Simulation summary

Calculations on an In atom (bonded to 6 O; 2.72 Å from the defect) at an O vacancy holding two H (charge +2; as one H on metal and a hydroxyl; the missing O was bonded to 1 In and 2 Ga; nearest metals Ga at 1.7 Å, In at 2.2 Å, Ga at 2.5 Å, Zn at 3.0 Å and Ga at 3.5 Å) in a-InGaZnO4 (low density, 5.53 g/cc) with HSE06 on r²SCAN geometries (remark: such values missed their lab check, which had only other elements; a learned potential made the glass) yield a ¹¹⁵In NQCC (C_Q) of 193 MHz.